## FeNiB2(010) slab (Pmn21, orthorhombic), film thickness 5.2 Å
PET-OMat-S (machine-learned potential) results
surface energy: 2.09 J m⁻²

## Pd3PtTe4(10-10) slab (P-3m1, trigonal), film thickness 3.6 Å
DFT-PBEsol results
surface energy: 0.45 J m⁻²

## PdPtSn8 (C222), (100) surface, 9.6 Å film
PET-OMat-S (machine-learned potential) results
surface energy: 0.62 J m⁻²

## MnNiTe2(10-10) slab (P-3m1, trigonal), film thickness 10.4 Å
MS2 results
remark: doubtful: it includes the strain energy of another functional's geometry
surface energy: 0.45 J m⁻²

## LuScNi2Sb2(11-20) slab (R3m, rhombohedral), film thickness 6.5 Å
DFT-PBEsol results
surface energy: 1.55 J m⁻²

## Ba2Ca5(100) slab (C2/m, monoclinic), film thickness 13.1 Å
DFT (LDA) results
remark: doubtful: it includes the strain energy of another functional's geometry
surface energy: 0.70 J m⁻²

## TiTaSi4(110) slab (C2/m, monoclinic), film thickness 6.8 Å
DFT (r2SCAN) results
remark: doubtful: it includes the strain energy of another functional's geometry
surface energy: 1.87 J m⁻²

## TiNbO4(100) slab (Cmmm, orthorhombic), film thickness 9.9 Å
vdW-DF results
remark: doubtful: it includes the strain energy of another functional's geometry
surface energy: 0.89 J m⁻²

## ordered AlP0.8As0.2(100) slab (I-4, tetragonal), film thickness 4.4 Å
SevenNet-0 (machine-learned potential) results
surface energy: 1.05 J m⁻²

## L10 NiPt (P4/mmm), (110) surface, 11.5 Å film
MEAM (force field) results
surface energy: 2.18 J m⁻²

## ordered PbZr0.5Ti0.5O3(010) slab (Amm2, orthorhombic), film thickness 8.0 Å
MACE-MPA-0+D3(BJ) (machine-learned potential) results
surface energy: 0.95 J m⁻²

## wurtzite InN (P63mc), (10-10) surface, 9.3 Å film
DFT-PBE results
surface energy: 1.18 J m⁻²

## Be3CdS3Se(11-20) slab (R3m, rhombohedral), film thickness 7.2 Å
DFT (r2SCAN) results
surface energy: 0.22 J m⁻²

## TiW(001) slab (P21/m, monoclinic), film thickness 15.4 Å
EAM (force field) results
surface energy: 1.61 J m⁻²

## Zn3S2Se(11-20) slab (P3m1, trigonal), film thickness 5.8 Å
DFT-PBEsol results
surface energy: 0.51 J m⁻²

## AuGa (Pnma), (010) surface, 7.5 Å film
DFT-PBE results
surface energy: 0.75 J m⁻²

## Pb3C2Ge(11-20) slab (P3m1, trigonal), film thickness 8.0 Å
PET-OMat-S (machine-learned potential) results
surface energy: 0.48 J m⁻²

## ordered Mg0.4Cd0.6Te(11-20) slab (R3m, rhombohedral), film thickness 4.6 Å
DFT-PBEsol results
surface energy: 0.27 J m⁻²

## scheelite-type barium tungstate(001) slab (I41/a, tetragonal), film thickness 9.7 Å
rSCAN results
remark: doubtful: it includes the strain energy of another functional's geometry
surface energy: 0.45 J m⁻²

## AuCdSn2 (P-3m1), (10-10) surface, 11.7 Å film
DFT-PBEsol results
surface energy: 0.59 J m⁻²

## TiSi (Cmmm), (010) surface, 4.1 Å film
DFT-PBEsol results
surface energy: 1.26 J m⁻²

## TlGaPAs (P3m1), (11-20) surface, 8.2 Å film
DFT-PBEsol results
surface energy: 0.34 J m⁻²

## rutile-type rhodium dioxide(110) slab, film thickness 9.5 Å
MACE-MPA-0 (machine-learned potential) results
surface energy: 0.83 J m⁻²

## rutile GeO2 (P42/mnm), (001) surface, 7.2 Å film
DFT (LDA) results
remark: doubtful: it includes the strain energy of another functional's geometry
surface energy: 2.71 J m⁻²